| Crystal | Symmetry | System | Theory | Result |
|---|---|---|---|---|
| cesium hexafluorotitanate (110) | Fm-3m, #225 | film 9.5 angstroms in thickness | optB88-vdW | ionization energy 8.36 eV |
| SrMgZn2F8 | Cmmm | - | PBEsol | shear modulus (Hill average) 30.68 GPa; Young's modulus (Hill average) 82.62 GPa; Poisson's ratio (Hill average) 0.347; longitudinal speed of sound in a polycrystal 5.589 km/s; transverse speed of sound in a polycrystal 2.708 km/s |